When Pt5Ni in P4/mmm, no. 123 (ferromagnetic (100) planes stacked antiferromagnetically) is calculated with LDA (remark: doubtful), the magnetic moment per atom is 0.1 μB per atom.
When NpAu2Ge2 in I4/mmm, no. 139 is calculated with HSE06 (remark: not the ground state), the magnetic moment per atom is 0.8 μB per atom.
We ran r2SCAN on LaLuO3 in P3m1, no. 156 and found that its volume per atom is 15 Å^3/atom.
We ran TPSS on NaAu3HfTe4 in P-43m and found that its m_e* is 0.14 m_e.
We ran HSE06+D3 on Sc6S2Se2Te5 in C2/m, no. 12 (external pressure of 1.5 GPa) and found that its a-axis length is 20.37 angstrom, its cell length b is 3.926 angstrom, its unit-cell edge length c is 10.09 angstrom, its ρ_calc is 4.803 g/cm^3, its ⟨d_NN⟩ is 2.669 angstrom and its minimum first-shell coordination distance d_min of Sc is 2.445 angstrom.
We ran MACE-MPA-0 (machine-learned potential) on LaLuMn2Al6 in Fm-3m and found that its volume per atom is 19 Å^3/atom.
We ran HSE06 on Co2PtCu in P4mm, no. 99 (in the unit cell of Co2NiCu) and found that its electronic density of states near the Fermi level (within about 0.2 eV) is 0.293 states/eV per atom, its spin polarization ratio near the Fermi energy is -23.10 % and its largest single-site spin moment (m_max) is 2.078 μB.
We ran SCAN+rVV10 on YFe2C6 in P-31m, no. 162 (remark: doubtful: the cell's symmetry or starting geometry may have kept it from a lower structure) and found that its volume per atom is 12 Å^3/atom.